{"compound": "corundum (aluminium oxide)", "system": "(Zr_Al + Zn_Al) complex, charge +1, spin 1/2, about C1 symmetry, nucleus: O with 4 Al at 1.88 to 2.04 Å, 2.42 Å from the atom with the most spin", "method": "r2SCAN on HSE06 geometries", "e²qQ/h for ¹⁷O [MHz]": -1.56, "∫(ρ↑ − ρ↓) dV over the atom's Voronoi cell [electrons]": 0.195}